First-principles data

r2SCAN on HSE06 geometries run on GaN, indium incorporated on the gallium sublattice next to a nitrogen vacancy, charge +2, spin 1/2, about Cs symmetry, nucleus: Ga with 4 N at 1.92 to 1.99 Å, 6.33 Å from the atom with the most spin, mean of 2 alike finished: quadrupole coupling eQVzz/h of ⁶⁹Ga = 14.4 MHz, net spin on the atom (in its Voronoi cell) = 0.003 electrons
HSE06 on r2SCAN geometries run on amorphous InGaZnO4 (a-InGaZnO4), O atom (bonded to 1 In, 1 Ga and 2 Zn; 3.56 Å from the defect) at an O vacancy (charge +2; the missing O was bonded to 1 In, 1 Ga and 2 Zn; nearest metals Zn at 1.9 Å, Ga at 2.0 Å, Zn at 2.4 Å, In at 2.5 Å and Ga at 3.2 Å) (remark: such values missed their lab check; a learned potential made the glass) finished: quadrupole coupling C_Q of ¹⁷O = -2.02 MHz
harmonic transition-state theory on optB88-vdW//rev-vdW-DF2 run on CH3CH(CH3)NC(CH2)NC(CH3)CH3* → CH3CH(CH3)NC(CH2)NC(CH2)CH3* + H* step on the (001) face of Al/Cu-terminated η2-CuAl, indexed with b < c < a (remark: the same calculation in rev-vdW-DF2 missed its lab check on barriers; the barrier may be far too high, as the path may not begin at the reactant's lowest pose) finished: log10 of the forward rate constant in s⁻¹ (200 °C) = 5.9, log10 of the forward rate constant in s⁻¹ (300 °C) = 7.2, log10 of the forward rate constant in s⁻¹ (400 °C) = 8.1, log10 of the backward rate constant in s⁻¹ (300 °C, per site at unit coverages) = 2.4
optB88-vdW//rev-vdW-DF2 run on reaction Ru(CH2CHCHCH2)(PhEt)* → Ru(PhEt)* + CH2CHCHCH2* on Ru(0001) precovered with 5.0 O per nm², 1.59 nm² cell, PhEt: ethylbenzene (remark: the same calculation in rev-vdW-DF2 missed its lab check on clean surfaces' barriers; a pose with a barely broken bond is lower; an adsorbed state may be short-lived; the barrier may be far too high, as the path may not begin at the reactant's lowest pose; DFT didn't follow the whole path) finished: activation barrier from the adsorbed reactant = 0.96 eV
HSE06 run on MgO, technetium incorporated on the magnesium sublattice, charge +2, spin 3/2, about Oh symmetry, nucleus: Tc with 6 O at 2.02 Å, part of the defect and with the most spin (remark: transition-metal guests' couplings missed their lab check; the orbital term is left out, and may be large) finished: isotropic ⁹⁹Tc hyperfine coupling a = -340 MHz, axial ⁹⁹Tc hyperfine coupling b (A∥ = a + 2b) = 0.00 MHz
LAK on r2SCAN geometries run on amorphous indium-gallium oxide (3:1 In:Ga), In atom (bonded to 5 O and 1 H; to 6 O without the defect; 2.28 Å from the defect) at interstitial H (charge -1; as H on metal; nearest metals Ga at 1.6 Å, In at 2.3 Å, In at 3.0 Å, Ga at 3.4 Å and In at 3.5 Å) (remark: such values missed their lab check, which had only other elements; a learned potential made the glass; usually not the lowest form at this charge; includes a lasting rearrangement of the glass) finished: quadrupole coupling C_Q of ¹¹⁵In = 239 MHz
r2SCAN on r2SCAN+rVV10 geometries run on clean monoclinic HfO2(001) surface, surface Hf atom (bonded to 6 O; 0.9 Å below the adsorbate-free surface's top heavy atom) beside reacted Cl2 (split into Cl (on Hf) and Cl (on O)), 0.95 nm⁻² coverage (remark: the surface is metastable, as it has a lower form; other products may be lower) finished: Bader charge of Hf (ground state) = 2.61 e, Bader charge of Hf (with the core hole, counting its charge) = 2.75 e
r2SCAN molecular dynamics run on rearranged form of amorphous Al2O3 with F, one impact of a neutral 25 eV H atom, incident along the normal, aimed at a point 0.1 Å from the highest Al atom, on a line that passes 0.84 Å from F 1.3 Å above the top and 0.10 Å from Al at the top, slab at 0 K (remark: one trajectory, not a mean; a learned potential made the glass) finished: greatest depth of the H (below the host's highest atom, negative above it) = -0.67 Å, closest approach of the projectile to any Al atom = 0.74 Å, closest approach of the projectile to any F atom = 0.89 Å, closest approach of the projectile to any O atom = 1.73 Å, greatest recoil energy of any of the slab's Al atoms = 2.54 eV, greatest recoil energy of any of the slab's O atoms = 0.37 eV
PBEsol run on α-cristobalite SiO2(101) with 4.9 single silanols per nm², band of the rock of CH3 bonded to C (mixed with the wag of CH2 bonded to C and Si; one mode per cell) at the reacting site after the step O-H* + Si(nPr)(OMe)3 → O-Si(nPr)(OMe)2* + MeOH, 1.6 nm² cell (remark: not checked against measurements; the product may have lower forms) finished: infrared intensity (per cell, field normal to the surface) = 0.3 km/mol
r2SCAN run on BaF2 (Fm-3m, no. 225), fluorite phase, (001)[110] shear deformation with the remaining strain components free to relax finished: stiffness of the softest long-wavelength acoustic wave (at 14% shear strain) = 18.3 GPa, stiffness of the softest long-wavelength acoustic wave (at 21% shear strain) = 10.5 GPa
r2SCAN ΔSCF on r2SCAN+rVV10 geometries run on bare zinc-blende ZnS(110), C atom (bonded to H and 2 C; one of 5 alike) of intact adsorbed aniline, 0.82 nm⁻² coverage (remark: its lab check passed, but had no case like this) finished: core-level C 1s binding energy (from the vacuum level of the adsorbate-free surface, calibrated to one measured line) = 290.14 eV
PBEsol on r2SCAN geometries run on IrO2 (P4_2/mnm, no. 136), indium interstitial (remark: not checked against measurements) finished: solution energy (against bulk In) = 4.73 eV
HSE06 run on an O vacancy with added H near the interface of amorphous Al2O3 on amorphous SiO2, 1.2 Å into the amorphous Al2O3 from interface 2 (remark: one site in one model; a lower structure may be missing; not checked against measurements) finished: binding energy (positive if bound) relative to interstitial H 4.3 Å into the amorphous SiO2 (Fermi level at mid-gap of amorphous Al2O3) = 0.35 eV
r2SCAN run on amorphous oxide with a metal composition of In:Ga:Zn = 2:3:1, Ga atom (bonded to 4 O; 2.58 Å from the defect) at an O vacancy (charge +2; the missing O was bonded to 1 In and 2 Ga; nearest metals In at 1.9 Å, Ga at 2.5 Å, Ga at 2.6 Å, Ga at 3.0 Å and Ga at 3.3 Å) (remark: not checked against measurements; a learned potential made the glass; without the cell's charged background, about 0.2 eV higher per unit of positive charge; with the core hole its sign may differ) finished: initial-state Ga 1s binding-energy shift (relative to its element's mean in the defect-free film) = -0.07 eV, initial-state Ga 1s binding-energy shift (relative to the same atom without the defect) = 0.03 eV
r2SCAN run on HfC (Fm-3m, no. 225), fluorine trapped by the carbon vacancy (remark: not checked against measurements) finished: log10 of the vacancies per host atom needed to trap half of the F (100 °C) = -66.3, log10 of the vacancies per host atom needed to trap half of the F (400 °C) = -36.4, log10 of the vacancies per host atom needed to trap half of the F (800 °C) = -22.5
r2SCAN+rVV10//rev-vdW-DF2 run on NH3(ad) → NH2(ad) + H(ad) on Al/Co-terminated CoAl(110) precovered with AlCl at 6.6 × 10¹⁴ cm⁻², slab area 0.91 × 10⁻¹⁴ cm² per cell (remark: the same calculation in rev-vdW-DF2 missed its lab check on clean surfaces' barriers; any barrier to entering the layer is left out; the slab's lower magnetic state isn't used) finished: energy of the transition state relative to the gas-phase reactant = 0.05 eV